Calculated properties

* amorphous InGaZnO4 (cooled at 270 K/ps), In atom (bonded to 6 O at 2.05 to 2.25 Å), defect-free, quenched sample 8: r²SCAN with semicore states (remark: such values missed their lab check, which had only other elements; a learned potential made the glass) C_Q (e²qQ/h) of ¹¹⁵In 239 MHz